When Ti2Cd2N in P-3m1 is calculated with DFT-r2SCAN, the volume is 15.5 Å³/atom.
When Be2HgTe4Zn in I-4, #82 is calculated with DFT-HSE06, the computed band gap is 2.15 eV.
We ran DFT-r2SCAN on HfO12Sn4Zr3 in Pc, #7 and found that its computed band gap is 2.30 eV.
When the (2-1-16) surface of LuMg2O6Sb in R-3, #148 is calculated with DFT-r2SCAN, the ionization energy is 5.47 eV.
When H2KS3 in P-1, #2 is calculated with DFT-r2SCAN, the bulk modulus is 9 GPa.
When GeInLi3Se5 in Pna21, #33 is calculated with DFT-r2SCAN, the density is 4.02 g/cm³, the energy above competing phases is -2 meV/atom and the cohesive energy is 3.33 eV/atom.
When La2NO in I41/amd, #141 is calculated with r²SCAN+rVV10, the bulk modulus is 137 GPa.
When HfMg5Na2Ru4Ta4 in P4mm, #99 is calculated with DFT-r2SCAN, the volume is 19.6 Å³/atom.
We ran DFT-HSE06 on AuO4V in P21/m, #11 and found that its computed band gap is 2.35 eV.
We ran DFT-r2SCAN on Co2GaY in Fm-3m, #225 and found that its energy of formation is -0.13 eV/atom.
We ran DFT-r2SCAN on BLi2Ni2 in Pbam, #55 and found that its net moment is 0.00 μB/atom.
We ran DFT-HSE06 on ScOF in P42/m and found that its computed band gap is 6.54 eV.